Simulation summary

With DFT (PBEsol), we obtain for Mg2Pt2ZnIn (P-4m2) a K_0 of 91 GPa. With MACE-MPA-0 (machine-learned potential), we obtain for Cs3OsS4 (I4/mmm) (remark: doubtful: it relaxed to a cell whose proportions differ from the given one's by over 8%) a K_0 of 20 GPa.